## δ′-NbN [P63/mmc], (10-10) surface, 5.1 Å film
DFT (LDA) results
mean distance to the nearest neighbour: 2.104 Å
distance between the film's outermost nuclei: 3.774 Å
shortest distance between two atoms: 2.090 Å

## BiSbSeTe2 [P2/m], sheet, 1 layer
PBE+D3(BJ) results
mean distance to the nearest neighbour: 2.997 Å
height between the outermost atoms: 7.220 Å
lattice constant a: 4.215 Å
lattice constant b: 7.319 Å

## Ge4Si3C [Cm], (010)-oriented surface, 9.4 Å thick layer
DFT (PBEsol) results
mean distance to the nearest neighbour: 2.166 Å
distance between the film's outermost nuclei: 8.454 Å
shortest distance between two atoms: 1.804 Å

## CuAlO2 [Pna21], (100) surface, 7.8 Å film
DFT (PBEsol) results
mean distance to the nearest neighbour: 1.765 Å
distance between the film's outermost nuclei: 6.572 Å
shortest distance between two atoms: 1.692 Å

## SnGeS2 [Pmc21], sheet, 3 layers
rev-vdW-DF2 results
mean distance to the nearest neighbour: 2.507 Å
height between the outermost atoms: 13.68 Å
mean spacing of the layers: 5.447 Å

## CaCdZn [Ima2], (010)-oriented surface, 12.0 Å thick layer
DFT (PBE) results
mean distance to the nearest neighbour: 2.851 Å
distance between the film's outermost nuclei: 10.78 Å
shortest distance between two atoms: 2.616 Å

## SiGeO4 [I41md], (110) surface, 8.6 Å film
DFT (r2SCAN) results
mean distance to the nearest neighbour: 1.762 Å
distance between the film's outermost nuclei: 8.338 Å
shortest distance between two atoms: 1.694 Å

## MnCoB2 [Pmn21], (100)-oriented surface, 9.0 Å thick layer
DFT (PBEsol) results
mean distance to the nearest neighbour: 1.933 Å
distance between the film's outermost nuclei: 7.580 Å
shortest distance between two atoms: 1.774 Å

## α-TeO2 [P41212], (001)-oriented surface, 9.3 Å thick layer
DFT (PBEsol) results
mean distance to the nearest neighbour: 1.894 Å
distance between the film's outermost nuclei: 7.392 Å
shortest distance between two atoms: 1.856 Å

## ordered NbAs0.5P0.5 [Imm2], (010)-oriented surface, 3.4 Å thick layer
DFT (PBEsol) results
mean distance to the nearest neighbour: 2.430 Å
distance between the film's outermost nuclei: 4.785 Å
shortest distance between two atoms: 2.393 Å

## ordered GeSe0.75S0.25, free-standing 2D crystal
DFT (LDA) results
mean distance to the nearest neighbour: 2.460 Å
height between the outermost atoms: 2.642 Å
lattice constant a: 7.742 Å
lattice constant b: 7.983 Å
mean distance from Se to its 5 nearest neighbours: 2.731 Å
mean distance from S to its 5 nearest neighbours: 2.700 Å

## TlSe [I4/mcm], (101)-oriented surface, 5.2 Å thick layer
DFT (LDA) results
mean distance to the nearest neighbour: 2.763 Å
distance between the film's outermost nuclei: 4.178 Å
shortest distance between two atoms: 2.639 Å

## Be2PI [R3m], free-standing 2D crystal, 3-layer
PBE+D3(BJ) results
mean distance to the nearest neighbour: 2.172 Å
height between the outermost atoms: 16.61 Å
mean spacing of the layers: 6.625 Å

## beta-Sn, (110)-oriented surface, 6.3 Å thick layer
DFT (PBE) results
mean distance to the nearest neighbour: 3.014 Å
distance between the film's outermost nuclei: 4.033 Å
shortest distance between two atoms: 3.014 Å

## RbKCl2 [P4/mmm], (110) surface, 6.3 Å film
DFT (LDA) results
mean distance to the nearest neighbour: 3.048 Å
distance between the film's outermost nuclei: 3.216 Å
shortest distance between two atoms: 2.981 Å

## BaS [P63/mmc], (11-20)-oriented surface, 6.6 Å thick layer
DFT (r2SCAN) results
mean distance to the nearest neighbour: 3.058 Å
distance between the film's outermost nuclei: 4.117 Å
shortest distance between two atoms: 3.008 Å